| Crystal | Space group | Method | Valence-band spin splitting Δ_v [meV] | Spin-splitting parameter α of the valence band [eV Å] | Spin splitting of the conduction band [meV] | CB spin-splitting coefficient α [eV Å] |
|---|---|---|---|---|---|---|
| hexagonal Al1 Au1 S2 | P63/mmc, hexagonal | r2SCAN+SOC | 0.00 | 0.00 | 0.00 | 0.00 |
| Ba2LaBiO6 | P21/c | r2SCAN+SOC | 0.00 | 0.00 | 0.00 | 0.00 |
| hexagonal Lu2 O2 Se1 | P63/mmc, hexagonal | r2SCAN+SOC | 0.00 | 0.00 | 0.00 | 0.00 |
| orthorhombic F7 Li1 Sb2 | Pnma, orthorhombic | r2SCAN+SOC | 0.00 | 0.00 | 0.00 | 0.00 |
| Sr4AsCl5 | C2/m | r2SCAN+SOC | 0.00 | 0.00 | 0.00 | 0.00 |
| Cu2O | Cmcm | r2SCAN+SOC | 0.00 | 0.00 | 0.00 | 0.00 |
| orthorhombic Rb2 Sb2 Ti1 | Ibam, orthorhombic | r2SCAN+SOC | 0.00 | 0.00 | 0.00 | 0.00 |
| orthorhombic Br6 Ca1 Th1 | Pmma, orthorhombic | r2SCAN+SOC | 0.00 | 0.00 | 0.00 | 0.00 |